DFT (r2SCAN) predicts that D03 Ta3W has an average volume per atom of 17.4 A^3/atom.
DFT (r2SCAN) predicts that Sr2NiPt3Sn4 (P-4m2) has an average Bader volume per Sr atom of 19.1 Å3, an average Bader volume per Ni atom of 17.9 Å3, an average Bader volume per Pt atom of 27.7 Å3 and an average Bader volume per Sn atom of 21.9 Å3.
DFT (r2SCAN) gives Hf3In (Pm-3m) a plasma frequency ω_p of 3.59 eV, a √⟨v_F²⟩ of 3.88 ×10⁵ m/s and a λ × ρ_0 of 15.2 ×10⁻¹⁶ Ω m².
DFT (r2SCAN) gives LaPtGa2Al4 (P4/mmm) an interband imaginary permittivity ε″ at 3 eV of 17 and an interband imaginary permittivity ε″ at 5 eV of 8.6.
DFT (r2SCAN) gives La2AgIn (Fm-3m) a magnetization of 0.032 T and a spin polarization P at the Fermi energy of 44 %.
DFT (r2SCAN) predicts that CrRh4Ir (Cmmm, No. 65) has a bulk modulus K of 262 GPa.
r2SCAN+U predicts that CaW(PO4)2 (C2/m, No. 12) has an average Bader volume per Ca atom of 12.6 Å3, an average Bader volume per W atom of 11.2 Å3, an average Bader volume per P atom of 2.8 Å3 and an average Bader volume per O atom of 15.2 Å3.
r2SCAN+U predicts that RaMnO2 (P3_121, No. 152) has a maximum spin moment within an atomic sphere of 3.82 μ_B.
DFT (r2SCAN) predicts that Ti3TaNb4 (Immm, No. 71) has a density of states at the Fermi level of 1.38 per eV per atom.
DFT (r2SCAN) gives Ti4BiSb (I4mm, No. 107) a magnetization of 0.17 T and a spin polarization P at the Fermi energy of 38 %.
DFT (r2SCAN) gives scandium niobate (C2/c, No. 15) an elastic constant C11 of 294 GPa, an elastic constant C12 of 105 GPa, an elastic constant C13 of 211 GPa, an elastic constant C22 of 237 GPa, an elastic constant C23 of 64.6 GPa and an elastic constant C33 of 280 GPa.
r2SCAN+rVV10 gives Rb3UPu2S6 (C2/m, No. 12) a number of electrons in occupied 4p states per Rb atom of 6.0, an occupied Rb 4p band center relative to the valence band maximum of -12.19 eV, a number of electrons in occupied 6d states per U atom of 2.1, a number of electrons in occupied 5f states per U atom of 3.0, an occupied U 5f band center relative to the valence band maximum of -0.59 eV and a number of electrons in occupied 6d states per Pu atom of 1.9.